With MACE-MPA-0 (machine-learned potential), we obtain for the (100) surface plane of Y2ZrSb3 in I4/mmm, no. 139 (8.5 Å film) a surface formation energy of 0.9 J m-2.